{"formula": "SiO2 (amorphous, dried, strained and exposed Si, free OH: 1.4/nm²)", "case": "C atom (in C2H4O; bonded to H, O and C, and to O of the surface) of reacted MeCHO (inserted into a surface Si-O bond), adsorption density 0.69 nm⁻²", "xc": "r2SCAN on r2SCAN+rVV10 geometries", "remark": "one small patch, and a learned potential made the glass; the surface is metastable, as it has a lower form; other products may be lower", "Bader effective charge of carbon in the ground state [e]": 1.07, "Bader charge of C with the core hole (hole charge included) [e]": -0.03, "change in adsorbate Bader electron population from the ground state to the core-hole state (overestimates electron transfer)": 0.63}